With HSE06, we obtain for Se on S's site in 3R-MoS2 in R3m (on the 3a site with 3 Mo neighbours at a mean 2.40 Å, with the pure elements as reservoirs) (remark: not checked against measurements) an E_form (EF at midgap) of 0.31 eV, a most stable charge state with the Fermi level at midgap of 0.00 e and a defect formation energy at the valence band maximum (q = 0) of 0.31 eV.
With rev-vdW-DF2 with HSE06 band edges, we obtain for Ag in an interstitial position in GaN (Δμi = 0 for all elements, relative to the elemental phases) (remark: a lower state may be missing; not checked against measurements) an E_form (EF at midgap) of 6.65 eV and a most stable charge state with the Fermi level at midgap of 1 e.
With rev-vdW-DF2 with HSE06 band edges, we obtain for Al in an interstitial position in 2H-MoSe2 (Δμi = 0 for all elements, relative to the elemental phases) (remark: a lower state may be missing; not checked against measurements) an E_form (EF at midgap) of 1.49 eV and a most stable charge state with the Fermi level at midgap of 1 e.
With r2SCAN with HSE06 band edges, we obtain for interstitial N in alpha-Ga2O3 in R-3c (with the pure elements as reservoirs) (remark: a lower state may be missing; not checked against measurements) an E_form (EF at midgap) of 5.80 eV and a most stable charge state with the Fermi level at midgap of 1 e.